Calculated properties

Q: What does r²SCAN+rVV10 give for a-Si<sub>0.61</sub>Al<sub>0.39</sub>O<sub>1.805</sub> (remark: a learned potential made the glass)?
A: The volumetric mass density is 2.39 g/cm3.

Q: What does r²SCAN+rVV10 give for amorphous Si29In14Te38Se19 (remark: a learned potential made the glass; its conductivities tend to be high)?
A: The Cahill–Pohl κ<sub>min</sub> at 300 K is 0.28 W m-1 K-1, the Cahill–Pohl κ<sub>min</sub> in the high-temperature limit is 0.28 W m-1 K-1, the longitudinal sound velocity v<sub>l</sub> is 2.48 km/s and the shear wave speed is 1.37 km/s.

Task: estimate the r²SCAN+rVV10 result for a-Ge<sub>0.14</sub>Te<sub>0.78</sub>Se<sub>0.08</sub> (remark: a learned potential made the glass; this method failed its lab check; its conductivities tend to be low).
Answer: k<sub>AF</sub> (T = 600 K) 0.129 W m-1 K-1

Task: estimate the r²SCAN+rVV10 result for a-SiBO<sub>x</sub>N<sub>y</sub> (Si:B = 90:10, O:N = 95:5) (remark: a learned potential made the glass).
Answer: harmonic lattice specific heat C<sub>V</sub> at 100 K 0.257 J g⁻¹ K⁻¹, harmonic lattice specific heat C<sub>V</sub> at 150 K 0.408 J g⁻¹ K⁻¹, harmonic lattice specific heat C<sub>V</sub> at 200 K 0.537 J g⁻¹ K⁻¹, harmonic lattice specific heat C<sub>V</sub> at 250 K 0.647 J g⁻¹ K⁻¹, harmonic lattice specific heat C<sub>V</sub> at 300 K 0.740 J g⁻¹ K⁻¹ and harmonic lattice specific heat C<sub>V</sub> at 400 K 0.885 J g⁻¹ K⁻¹

Task: estimate the DFT-r2SCAN result for Fe<sub>0.46</sub>Co<sub>0.13</sub>Hf<sub>0.1</sub>B<sub>0.31</sub> amorphous alloy (remark: a learned potential made the glass).
Answer: harmonic lattice specific heat C<sub>V</sub> at 100 K 0.187 J g⁻¹ K⁻¹, harmonic lattice specific heat C<sub>V</sub> at 150 K 0.266 J g⁻¹ K⁻¹, harmonic lattice specific heat C<sub>V</sub> at 200 K 0.318 J g⁻¹ K⁻¹, harmonic lattice specific heat C<sub>V</sub> at 250 K 0.354 J g⁻¹ K⁻¹, harmonic lattice specific heat C<sub>V</sub> at 300 K 0.378 J g⁻¹ K⁻¹ and harmonic lattice specific heat C<sub>V</sub> at 400 K 0.407 J g⁻¹ K⁻¹

Q: What does r²SCAN+rVV10 give for amorphous Ge28Sb5Se43Te24 (remark: a learned potential made the glass; this method failed its lab check; its conductivities tend to be low)?
A: The k<sub>AF</sub> (T = 600 K) is 0.139 W m-1 K-1.

Task: estimate the r²SCAN+rVV10 result for amorphous Hf50Al25La25 oxynitride with 11% N (remark: a learned potential made the glass; this method failed its lab check; its conductivities tend to be low).
Answer: k<sub>AF</sub> (T = 600 K) 0.909 W m-1 K-1

Task: estimate the r²SCAN with HSE06's shift result for amorphous Ga12Se74Te14 (remark: a learned potential made the glass).
Answer: index of refraction at 1550 nm 3.132

Task: estimate the r²SCAN+rVV10 result for amorphous Ti62Nb23La10Zr5 oxide (remark: a learned potential made the glass).
Answer: average Born effective charge of La 4.62 e, average Born effective charge of Nb 6.19 e, average Born effective charge of O -2.61 e, average Born effective charge of Ti 5.17 e and average Born effective charge of Zr 5.42 e

Task: estimate the r²SCAN+rVV10 result for amorphous Sn47In44W9 oxide (remark: a learned potential made the glass; this method failed its lab check; its conductivities tend to be low).
Answer: k<sub>AF</sub> (T = 600 K) 0.850 W m-1 K-1

Q: What does r²SCAN+rVV10 give for a-Zn<sub>0.51</sub>Si<sub>0.3</sub>W<sub>0.19</sub>O<sub>1.68</sub> (remark: a learned potential made the glass; this method failed its lab check; its conductivities tend to be low)?
A: The κ at 300 K in the Allen-Feldman model is 0.561 W m-1 K-1 and the heat diffusivity at 300 K is 0.258 mm²/s.

Q: What does r²SCAN+rVV10 give for a-HfSiO<sub>x</sub>N<sub>y</sub> (Hf:Si = 88:12, O:N = 50:50) (remark: a learned potential made the glass)?
A: The high-frequency dielectric constant ε<sub>∞</sub> is 5.80 and the static dielectric constant κ is 24.4.